DFT results

crystal; system; functional; result
monoclinic ZrO2; carbon–strontium defect pair (C(O)–Sr(Zr)), charge 0, on the O site with 3 Zr at 2.05 to 2.16 Å, atom: Zr with 6 O at 1.96 to 2.33 Å and 1 C at 2.18 Å, 2.2 Å from the defect; DFT-r2SCAN; "ground-state q_Bader(Zr) 2.47 e; Δq_Bader(Zr) relative to the pristine bulk -0.19 e"
single Zr atom on suspended single-layer 1T-ZrS2 with one V_S in the top face; where it lands from above; r2SCAN+rVV10; "q_Bader(Zr) 1.01 e; Hirshfeld magnetic moment of Zr 0.00 μB; N↑ − N↓ 0.0 μB; minimum Zr–S distance 2.43 Å; d(Zr-Zr)_min 3.08 Å"